Calculated properties

C₃Mo₂N₃Ta₂W₂ (Imm2, No. 44); r²SCAN; bulk modulus B 376 GPa
SrW4C4 (I4/m), spin-orbit: if heavy; the Boltzmann equation for a metal (r2SCAN, scaled by Ziman's formula, with PBEsol's spin-orbit correction); ρph(77 K) from Ziman's formula (r2SCAN, with any SOC correction) 17.42 uOhm cm
potassium magnesium phosphate (Pna2₁, No. 33); r²SCAN; calculated band gap 5.3 eV
BaCu₆O₄ (P2₁/c, No. 14); r2SCAN+U; ρ 6.08 g/cm³
chalcopyrite AIS (I4̄2d, No. 122); r2SCAN+rVV10; calculated band gap 0.8 eV [experiment: band gap 1.9 eV (chalcopyrite)]
As₂CoNiScZr (R3m, No. 160); r²SCAN; total magnetic moment per atom 0.0 μB per atom
TlYTe4 (P4/mcc), (100) surface; r2SCAN+rVV10; specific surface energy 0.5 J m-2
orthorhombic sodium tantalum oxide (Pnma, No. 62); r²SCAN; bulk modulus B 134 GPa